MACE-MPA-0 (machine-learned potential) predicts that trigonal chromium gallium fluoride CrGaF<sub>6</sub> in P-3, trigonal has a B<sub>0</sub> of 37 GPa. PET-MAD-S 1.6 (machine-learned potential) gives triclinic silver gold thallium telluride AgAuTl<sub>2</sub>Te<sub>8</sub> in P-1, triclinic a B<sub>0</sub> of 21 GPa. r2SCAN+rVV10 gives monoclinic WHf<sub>2</sub>Se<sub>3</sub>Te<sub>3</sub> in Cm, monoclinic (pressure: 4 GPa) a B<sub>0</sub> of 60 GPa. r2SCAN predicts that rhombohedral ordered BaS<sub>0.25</sub>Se<sub>0.75</sub> in R-3m, rhombohedral has a B<sub>0</sub> of 40 GPa. r2SCAN predicts that MgAl2Se2S2 in C2 has a B<sub>0</sub> of 45 GPa. PBEsol predicts that cubic W-Mn-Fe-Zn compound WMnFeZn in F-43m, cubic (fixed WMnFeAl cell) has a B<sub>0</sub> of 258 GPa. rigid-ion Morse (force field) gives orthorhombic magnesium nickel oxide Mg<sub>3</sub>NiO<sub>4</sub> in Cmmm, orthorhombic a B<sub>0</sub> of 174 GPa. PET-OMat-S (machine-learned potential) gives monoclinic ordered Rb<sub>0.5</sub>Na<sub>0.5</sub>AgSe in C2/m, monoclinic a B<sub>0</sub> of 7 GPa. PBEsol gives monoclinic Mo-Mn-Cr-Fe compound Mo<sub>4</sub>Mn<sub>5</sub>CrFe<sub>2</sub> in C2/m, monoclinic a B<sub>0</sub> of 305 GPa. PBEsol gives trigonal SrZrTeO<sub>6</sub> in P312, trigonal a B<sub>0</sub> of 92 GPa. PET-MAD-S 1.6+D3(BJ) (machine-learned potential) gives trigonal tin platinum sulfide Sn<sub>3</sub>PtS<sub>8</sub> in P-3m1, trigonal a B<sub>0</sub> of 44 GPa. HSE06 gives cubic lithium hafnium cobalt germanide LiHfCoGe in F-43m, cubic (fixed LiHfIrGe cell) a B<sub>0</sub> of 84 GPa.